crystal, case, theory, remark, quadrupole coupling C_Q of ⁷¹Ga [MHz], field-gradient asymmetry η
InGaZnO4 in a low-density amorphous state at 5.24 g/cm³, "Ga atom (bonded to 4 O at 1.82 to 1.87 Å) (the 2nd highest in coupling of 3 such), defect-free, melt-quenched sample 4", DFT (r2SCAN), such values missed their lab check; a learned potential made the glass, 13.9, 0.60